Computed values

When A15 Ta3Au (ε = +1% along [001], all other strain components zero) is calculated with GGA-PBEsol (remark: without LO-TO splitting), the highest phonon wavenumber at q = 0 (without LO–TO splitting) is 206 cm^-1.
We ran HSE06 hybrid DFT on YScNi4Ga2 (#187) and found that its heat of formation is -0.60 eV per atom.
We ran PET-MAD-S 1.6+D3(BJ) (machine-learned potential) on LaGe2NbO8 (I-4) and found that its second-order elastic constant C44 is 20.26 GPa, its Poisson's ratio (Hill) is 0.383, its speed of sound (longitudinal, polycrystalline) is 6.325 km s⁻¹, its shear sound speed (polycrystalline) is 2.758 km s⁻¹ and its elastic-constant Debye temperature TD is 413.6 K.
We ran MACE-MPA-0 (machine-learned potential) on LaPdPt4 (#65) and found that its cell volume per atom is 19.1 Å³/atom.
When ZrAlC2 (#123) is calculated with GGA-PBEsol, the room-temperature resistivity is 25.0 μΩ·cm.
When PtNi4 (#87) (ε = -4.5% along [110], all other strain components zero) is calculated with HSE06 hybrid DFT, the net magnetic moment μ is 0.77 Bohr magnetons per atom.
We ran GGA-PBEsol on GdVO4 (P4/nbm) (-3% uniaxial strain along [110]) and found that its average transverse strain is 0.944 %.
We ran GGA-PBEsol on Bi2O2S (#164) (biaxially strained by -2% in the (0001) plane) and found that its cell volume per atom is 17.9 Å³/atom.
When W3MoS4O4 (#6) is calculated with HSE06+D3(BJ), the electron band mass is 0.54 m0.
We ran PET-OMAD-S (machine-learned potential) on ZnHgTi2O6 (#146) (+1.2% strain applied along the [0001] axis) and found that its cell volume per atom is 11.2 Å³/atom.
When V2CrFe (#225) is calculated with GGA-PBEsol, the heat of formation is -0.20 eV per atom.
We ran r2SCAN+D3(BJ) on CsRbHfCl2I4 (Cm) and found that its heat of formation is -1.89 eV per atom.